DFT results

DFT-r2SCAN gives Zr₂Ni₄ZnAl(101̄0) surface (P3̄m1) (3.5-Å-thick slab) a density of states within about 0.2 eV of the Fermi level of 0.842 states/eV per atom.
DFT-r2SCAN gives Hf substituting for Ti in Ba2TiO4 (P21/c) (1 in 4) (remark: doubtful: two programs disagree under PBEsol) a substitution energy of 0.30 eV.
DFT-r2SCAN gives S substituting for O in BaBi2O6 (P-31m) (1 in 18) a lattice constant a of 5.649 Å, a lattice constant c of 5.834 Å, a mean distance from the doped site to its 2 nearest neighbours of 2.541 Å and a change in volume per atom of 2.618 %.
DFT-r2SCAN gives Zn substituting for Al (site 3 of 4) in TiCo2Ni3Al4 (P4mm) (1 in 16) a density of states within about 0.4 eV of the Fermi level of 0.630 states/eV per atom.
PBEsol+D3 predicts that GaO(010) surface (Immm) (4.0-Å-thick slab) has an ionization potential of 5.64 eV.
DFT-PBEsol predicts that Ta₃In₂Se₆(101̄1) surface (R32) (15.1-Å-thick slab) has a density of states within about 0.2 eV of the Fermi level of 0.325 states/eV per atom.
DFT-r2SCAN gives the (100) surface of RuN2 (Pnnm) (6.1 Å film) (remark: doubtful: it includes the strain energy of another functional's geometry) a surface energy of 2.75 J/m2.
vdW-DF-cx+SOC predicts that Mn₃Sb₂ (R3̄m) has a density of states within about 0.2 eV of the Fermi level of 0.636 states/eV per atom, a largest spin moment on one atom of 2.017 μB and a largest orbital moment on one atom, in size of 0.039 μB.
SevenNet-0 (machine-learned potential) gives Ru2CoAl3 (I4/mmm) a bulk modulus of 183 GPa.
DFT-PBEsol predicts that a (112̄0)-oriented film of Sc₄PdZnGa₂ (approx. thickness: 9 Å, orientation: {110} (parent cubic basis)) has a lattice constant a of 8.076 Å, a lattice constant b of 8.088 Å, a mean distance to the nearest neighbour of 2.754 Å and a height between the outermost atoms of 7.269 Å.
DFT (LDA) predicts that a (001) film of Mg2YNi (about 12 Å thick (on the ordered crystal's own axes), with In for the outermost Mg) has a density of states within about 0.2 eV of the Fermi level of 0.776 states/eV per atom.
PET-OMAD-S (machine-learned potential) gives the (110) surface of TiAuAl (F-43m) (10.7 Å film) a surface energy of 1.86 J/m2.
r2SCAN+D3(BJ) gives a two-dimensional structure of RhGaSe₃ (P2₁/m) (number of layers: 1) (remark: doubtful: differences from other cells or methods may come from unequal k-meshes, smearings or other settings) a cleavage energy of 0.34 J/m2.
DFT-r2SCAN gives MgLu₂TiO₆(112̄0) surface (R3̄) (8.1-Å-thick slab) a calculated smallest direct gap of 3.592 eV.
DFT-HSE06 gives Pt₃SSe₃Te₂(010) surface (Cm) (5.8-Å-thick slab) (remark: doubtful: this k-mesh is coarse for a metal) a work function of 4.95 eV.
DFT-r2SCAN predicts that KAuCdSe₂ (P1̄) has a lattice constant a of 5.595 Å, a lattice constant b of 7.230 Å and a lattice constant c of 7.385 Å.